Crystal, Symmetry, System, Functional, Surface formation energy [J/m2]
Al3Sc5(13-1) surface, #12, -, r²SCAN, 1.44
TiNb4Mo3, P4/mmm, (214) surface, r²SCAN, 2.72